Calculated properties

fluorinated beta-Ga2O3(010), 11.6 F/nm², reaction Ga* + 3 F* + 3 HI(g) → Ga vacancy + GaI3(g) + 3 HF(g) at a top Ga atom (originally bonded to 3 F and 2 O), simulation cell with a 1.37 nm² cross-section parallel to the surface / r²SCAN+rVV10 (remark: this method missed its lab check on which materials etch; the surface is metastable, as it has a lower form) / energy of the overall reaction per atom removed 3.25 eV
gaseous SiCl2(OEt), name: dichloro(ethoxo)silicon / B2GP-PLYP-D3(BJ)//ωB97X-D3(BJ) (remark: not checked against measurements) / vertical ionisation energy (VIE) 8.45 eV / adiabatic ionisation potential (AIP) 7.08 eV / E(neutral) − E(anion) with both at the neutral equilibrium geometry 1.25 eV / adiabatic electron affinity EA_ad 2.48 eV / vertical photodetachment energy of the anion 3.44 eV
Au (Fm-3m, no. 225), freestanding [110]-oriented nanowire, 1.33 nm in diameter,, 23 atoms per period / RPBE on rescaled r²SCAN geometries / Fermi-level DOS per atom 0.292 states/(eV atom)
Sb_Mo defect in a free-standing 2H-MoTe2 monolayer / DFT-HSE06 (remark: such sites, shapes and spins missed their lab check) / Sb–Te bond length to the nearest neighbor (q = -1) 2.85 Å / Bader charge of the Sb atom in charge state -1 0.76 e / Sb–Te bond length to the nearest neighbor (q = -2) 2.89 Å / Bader charge of the Sb atom in charge state -2 0.76 e